Calculated properties

Calculations on Fe11O16 in P2/m with r2SCAN+U yield a volume of 11.2 Å³ per atom. With r2SCAN, we obtain for intermetallic CrZn2 in P63/mmc a largest atomic moment of 3.68 μB, a magnetisation of 0.00 T, a size of the spin polarisation at Fermi level of 0.00 % and a lead of parallel spins over the best other order of -496.7 meV per magnetic atom. With r2SCAN, we obtain for the (0001) face of intermetallic Mn3Al in P63/mmc a surface energy of 1.58 J/m². With an independent-particle absorption spectrum (r2SCAN+rVV10, shifted to HSE06's gap), we obtain for TiMoO4F2 in P21/m (gap: HSE06, wavelength: 589, thickness: 500) a calculated height of the onset of absorption above the band gap of 0.28 eV, a refractive index at 589 nm of 2.22 and a birefringence at 589 nm of 0.210. With HSE06+D3, we obtain for NdTiTe3 in Cmcm an energy of formation of -1.33 eV per atom. With r2SCAN, we obtain for the (10-10) face of silver gallium sulfide in P3m1 (remark: may be polar) a surface energy of 0.32 J/m². With r2SCAN, we obtain for Cd4MnFe4Al6S20 in R-3m a volume of 19.4 Å³ per atom. Calculations on Pd3Si2S6 in R-3m with a learned potential, on a structure that the potential relaxed and DFT didn't yield a volume by a learned potential, on a structure that it relaxed and DFT didn't of 25.73 Å³ per atom, a formation energy by a learned potential, on a structure that it relaxed and DFT didn't of -0.467 eV per atom and an energy above rivals by a learned potential, on a structure that it relaxed and DFT didn't of 163 meV per atom. With r2SCAN, we obtain for Sr2B (strontium boride) in P2/m (remark: the magnetic order is undecided) a net moment of 0.05 μB per atom. With r2SCAN+rVV10, we obtain for ZnInPTe in Pmn21 an energy of formation of -0.44 eV per atom. Calculations on CaNdNi6 in R3m with r2SCAN yield a density of 7.70 g/cm³, an energy above competing phases of 8 meV/atom and a states at Fermi level of 0.76 per eV per atom. With r2SCAN, we obtain for ScGa3N4 (scandium gallium nitride) in Cm a volume of 11.5 Å³ per atom. With r2SCAN+U, we obtain for Cu2Co3O4 (copper cobalt oxide) in P1 a calculated band gap of 0.83 eV. With r2SCAN, we obtain for NiIn2Sb3 in C2/c a net moment of 0.00 μB per atom. With r2SCAN+U, we obtain for the (001) face of CuNiGeO4 in Imma (remark: may be polar) a surface energy of 1.33 J/m². With r2SCAN, we obtain for TaVWCrAgAl in P4mm a calculated band gap of 0.00 eV. With r2SCAN, we obtain for the (021) surface of MnTc3O8 in P2 a surface energy of 1.47 J/m². Calculations on Fe4CoAl4Si (iron cobalt aluminum silicide) in Pm (double counting: fixed, bands: pbesol, kelvin: 600) with PBEsol+DMFT at 600 K with a fixed double counting, paramagnetic yield a paramagnet's gap by DMFT of 0.0 eV, a mass enhancement by DMFT of 1.90, an electronic heat capacity coefficient γ by DMFT, per formula unit of 53.3 mJ/(mol K²), a paramagnet's largest lasting local moment along one axis by DMFT of 0.80 μB and a largest instantaneous local moment along one axis by DMFT of 1.83 μB. With r2SCAN+DMFT on the frontier bands at 600 K, we obtain for NaBiTc2O6 (sodium bismuth technetium oxide) in R32 (bands: r2scan, kelvin: 600) an instantaneous local moment along one axis by DMFT on the frontier bands of 2.87 μB. Calculations on LaPtNbO6 (lanthanum platinum niobium oxide) in P-1 with r2SCAN yield an energy of formation of -2.45 eV per atom. Calculations on Sr2PbTe3 (strontium lead telluride) in Immm with r2SCAN+rVV10 yield a volume of 36.2 Å³ per atom. With r2SCAN+rVV10, we obtain for B5AsN4 in P1 a density of 3.17 g/cm³, an energy above competing phases of 69 meV/atom and a cohesive energy of 6.46 eV/atom. With r2SCAN+rVV10, we obtain for GeS4 in C2 an energy of formation of -0.20 eV per atom. Calculations on calcium nickel nitride in P42/mmc with PBEsol yield an energy of formation of -0.75 eV per atom. With r2SCAN, we obtain for the (010) face of CaNbO3 (calcium niobium oxide) in Pnma a surface energy of 1.43 J/m². With r2SCAN, we obtain for CaAlO2 (calcium aluminum oxide) in Pc an energy of formation of -2.96 eV per atom. With r2SCAN, we obtain for the (110) face of MoMn2C (molybdenum manganese carbide) in Pnma a surface energy of 2.31 J/m². With r2SCAN, we obtain for Ru2WO6 (ruthenium tungsten oxide) in P21/c (remark: the magnetic order is undecided) a largest atomic moment of 0.65 μB, a magnetisation of 0.00 T, a size of the spin polarisation at Fermi level of 0.00 % and a lead of parallel spins over the best other order of -1 meV per magnetic atom. With rev-vdW-DF2, we obtain for SnGeS3 in P21/m an exfoliation energy of 19.0 meV/Å². Calculations on NiRhAs (nickel rhodium arsenide) in P4/nmm with r2SCAN yield a bulk modulus of 208 GPa. With r2SCAN, we obtain for Mn3CrTe6 (manganese chromium telluride) in P-31c a largest atomic moment of 4.16 μB, a magnetisation of 0.67 T, a size of the spin polarisation at Fermi level of 94 % and a lead of parallel spins over the best other order of 85 meV per magnetic atom. With r2SCAN, we obtain for AgGeF3 in Pa-3 a density of 4.31 g/cm³, an energy above competing phases of 73 meV/atom and a cohesive energy of 3.75 eV/atom.